uncovered Mo(110) compared with a SiOCH surrogate, methylated amorphous SiO2 carrying 2.8 Si-bound CH3 and 1.4 OH per nm², initial uptake of MoCl5 after the inhibitor butanal (100 Pa; a layer with a one-molecule gap in each cell wherever it stays), precursor at 10 Pa / transition-state theory on r2SCAN+rVV10 (no better than guessing on published processes) (remark: this method missed its lab check on sticking probabilities; first steps on ideal surfaces, not a film's selectivity; one patch of a glass that a learned potential made; the limits are for a further step that takes 1 s or no time; the slab may have a lower form; this approach missed its lab check on selectivity; uptake on Mo(110) is rough) / lower limit of log10 of the uptake rate on Mo(110) over that on SiOCH (550 °C) 2.4 / upper limit of log10 of the uptake rate on Mo(110) over that on SiOCH (550 °C) 3.9